First-principles data

| Formula | System | Method | Remark | Result |
|---|---|---|---|---|
| single Rh adatom on Rh(111) with a 3:1 Rh:Mo mixed surface layer | - | transition-state theory on PBEsol | not checked against measurements; the added element's arrangement is assumed | hopping rate per path in the easiest direction at 25 °C 0.013 s⁻¹; hopping rate per path in the easiest direction at 100 °C 9.5 s⁻¹; hopping rate per path in the easiest direction at 250 °C 18000 s⁻¹; hopping rate per path in the easiest direction at 400 °C 1.1e+06 s⁻¹ |
| tungsten (110) surface with adsorbed AlCl | 1.14 nm² cell | rev-vdW-DF2 | lies above a mixture of thinner and denser layers in rev-vdW-DF2 | Φ at 3.5 adsorbates per nm² 5.41 eV; average net Bader charge on each adsorbate at 3.5 nm^-2 0.55 e; Φ at 5.3 adsorbates per nm² 5.75 eV; average net Bader charge on each adsorbate at 5.3 nm^-2 0.54 e; Φ at 11.4 adsorbates per nm² 5.02 eV; average net Bader charge on each adsorbate at 11.4 nm^-2 0.52 e |